Computed values

Crystal	Space group	Theory	Energy of mixing from PbSn2ZnS4 and PbSn2ZnSe4 in the Cm structure [meV/atom]
PbSn₂ZnSeS₃	Cm	r2SCAN+rVV10+SOC	-0.290
PbSn2ZnSe3S	Cm	PBEsol0+SOC	7.122